{"formula": "bare W(110)", "case": "reaction C4H4N* + H2O → pyrrole + OH* at a full inhibitor layer of pyrrole (bound by pyrrole → C4H4N* + ½ H2; 4.7 per nm²), 1.48 nm² cell", "xc": "rev-vdW-DF2//r2SCAN+rVV10", "remark": "r2SCAN+rVV10 missed its lab check on layers' densities and losses", "activation barrier (from the adsorbed state) [eV]": 0.73, "transition-state energy (relative to the separated reactants) [eV]": 0.30, "reaction energy (from the separated reactants to the adsorbed products) [eV]": -1.06, "reaction energy (from the separated reactants to the separated products) [eV]": 0.20, "desorption energy of the gaseous product [eV]": 1.26}
{"formula": "TiN(111), with a full layer of O in the places of the next N, and H on one O in three", "case": "reaction O-H* + Mo(C6H6)2 → O-Mo(C6H6)(C6H6·H)*, 0.93 nm² cell", "xc": "RPBE//r2SCAN+rVV10", "remark": "r2SCAN+rVV10 missed its lab check on barriers; a lower path may exist; the path was followed in a higher electronic state", "activation barrier (from the adsorbed state) [eV]": 2.39}
{"formula": "Si(100)-(2×1), with one H on each dimer atom", "case": "reaction Si-H* + Hf(MeCp)2Me(OMe) → Si-OMe* + HfH(MeCp)2Me (Hf(MeCp)2Me(OMe) = methoxo(methyl)bis(methylcyclopentadienyl)hafnium), 1.18 nm² cell", "xc": "ωB97M-V//r2SCAN+rVV10", "remark": "r2SCAN+rVV10 missed its lab check on barriers; a higher saddle may lie on the way; an unconfirmed saddle", "activation barrier (from the adsorbed state) [eV]": 1.41, "transition-state energy (relative to the separated reactants) [eV]": 0.56}
{"formula": "bare Ru(0001) slab", "case": "reaction [C5H14NSi]* + Hf(OtBu)4 → OtBu* + [C5H14NSi]Hf(OtBu)3* (Hf(OtBu)4 = tetrakis(tert-butoxo)hafnium) at a full inhibitor layer of (dimethylamino)trimethylsilane (bound by SiMe3(NMe2) → SiC5H14N* + ½ H2; 1.9 per nm²), 1.57 nm² cell", "xc": "rev-vdW-DF2//r2SCAN+rVV10", "remark": "not checked against measurements; a structure isn't fully relaxed; from a constrained structure, not a true saddle", "activation barrier (from the adsorbed state) [eV]": 2.99}
{"formula": "methylated amorphous SiO2 with 2.8 Si-CH3/nm² and 1.4 OH/nm² (model of SiOCH)", "case": "reaction C2H3O2* + NH3 → AcOH + NH2* at a full inhibitor layer of acetic acid (bound by AcOH + OH* → C2H3O2* + H2O; 0.7 per nm²), 1.45 nm² cell", "xc": "r2SCAN+rVV10", "remark": "this method missed its lab check on layers' densities and losses; a higher saddle may lie on the way; one patch of a glass that a learned potential made; the slab may have a lower form", "activation barrier (from the adsorbed state) [eV]": 0.66, "transition-state energy (relative to the separated reactants) [eV]": 0.29}
{"formula": "a-Si3N4 with an areal density of 4.3 per nm² for NH2 and 4.3 per nm² for NH", "case": "reaction N-H* + Cu(hfac)2 → N-Cu(hfac)* + Hhfac (Cu(hfac)2 = bis(hexafluoroacetylacetonato)copper), 2.33 nm² cell", "xc": "rev-vdW-DF2//r2SCAN+rVV10", "remark": "r2SCAN+rVV10 missed its lab check on barriers; a lower, reacted state exists; an unconfirmed saddle; its edge-sharing tetrahedra may be unusually reactive; one patch of a glass that a learned potential made; the saddle may be that of another motion; the slab has a lower form", "activation barrier (from the adsorbed state) [eV]": 1.05}
{"formula": "amorphous HfO2 with 6.7 OH per nm²", "case": "reaction O-H* + SiH3(nBu) → O-SiH2(nBu)* + H2 (SiH3(nBu) = butylsilane), 1.19 nm² cell", "xc": "rev-vdW-DF2//r2SCAN+rVV10", "remark": "r2SCAN+rVV10 missed its lab check on barriers; a lower path may exist; one patch of a glass that a learned potential made", "activation barrier (from the adsorbed state) [eV]": 1.23, "transition-state energy (relative to the separated reactants) [eV]": 0.53}
{"formula": "amorphous MoO3 with 4.1 OH per nm² (a model of molybdenum's native oxide)", "case": "reaction C2H3O2* + H2 → AcOH + H* at a full inhibitor layer of acetic acid (bound by AcOH + OH* → C2H3O2* + H2O; 4.1 per nm²), 1.46 nm² cell", "xc": "rev-vdW-DF2//r2SCAN+rVV10", "remark": "r2SCAN+rVV10 missed its lab check on layers' densities and losses; from a constrained structure, not a true saddle; one patch of a glass that a learned potential made; the reference surface relaxed to a lower form", "activation barrier (from the adsorbed state) [eV]": 1.41, "transition-state energy (relative to the separated reactants) [eV]": 1.34}
{"formula": "a-Al2O3/O-Co(C5H5)* with 7.2 OH nm⁻², formed via O-H* + CoCp2 → O-Co(C5H5)* + CpH", "case": "reaction Co(C5H5)* + H2 → CoH(C5H5)* + H* (with that H on an atom that held the fragment), 1.11 nm² cell", "xc": "r2SCAN+rVV10", "remark": "not checked against measurements; includes a rearrangement of the surface; one patch of a glass that a learned potential made; the precursor's own reaction is doubtful; the reference surface isn't in its lowest form; the slab has a lower form", "activation barrier (from the adsorbed state) [eV]": 0.37}
{"formula": "clean distorted cubic-phase TaN(100)", "case": "reaction Ta(NMe2)5 → Ta(NMe2)4* + NMe2* (Ta(NMe2)5 = pentakis(dimethylamido)tantalum) at a full inhibitor layer of bis(dimethylamino)dimethylsilane (bound by SiMe2(NMe2)2 → SiC4H12N* + C2H6N*; 1.3 per nm²), less one molecule per cell,, 1.54 nm² cell", "xc": "r2SCAN+rVV10", "remark": "not checked against measurements; from a constrained structure, not a true saddle; the ideal slab's distortion is peculiar to this cell", "activation barrier (from the adsorbed state) [eV]": 0.03}
{"formula": "bare Ge(100), with buckled dimers (p(2×2))", "case": "reaction Si3H8 → SiH(SiH3)2* + H*, 1.28 nm² cell", "xc": "rev-vdW-DF2//r2SCAN+rVV10", "remark": "r2SCAN+rVV10 missed its lab check on barriers; a lower path may exist", "activation barrier (from the adsorbed state) [eV]": 0.51, "transition-state energy (relative to the separated reactants) [eV]": -0.09}
{"formula": "bare Cu(111) slab", "case": "reaction C4H3S* + H2O → thiophene + OH* at a full inhibitor layer of thiophene (bound by thiophene → C4H3S* + ½ H2; 4.7 per nm²), 1.48 nm² cell", "xc": "rev-vdW-DF2//r2SCAN+rVV10", "remark": "r2SCAN+rVV10 missed its lab check on layers' densities and losses; a higher saddle may lie on the way; includes a rearrangement of the surface; other bonds change too; the reference surface relaxed to a lower form; the surface rearranged as it relaxed", "activation barrier (from the adsorbed state) [eV]": 0.94}